DFT results

When CuAu<sub>2</sub>VTe<sub>4</sub> (P-42m, no. 111) (temperature: 600, bands: hse06, carriers: holes, doping: 19) is calculated with perturbation theory (r²SCAN), the electronic permittivity, as AMSET was given it is 11.0.

We ran HSE06 hybrid DFT on PtGaIrSiS<sub>2</sub> (P2<sub>1</sub>, no. 4) and found that its net moment is 0.00 μB per atom.

When Zr<sub>2</sub>CoCuSn<sub>2</sub> (P-4m2, no. 115) is calculated with r2SCAN meta-GGA, the net moment is 0.00 μB per atom.

When Zn2GeSiAs4 (I-4) is calculated with HSE06 hybrid DFT, the computed least direct gap is 1.52 eV.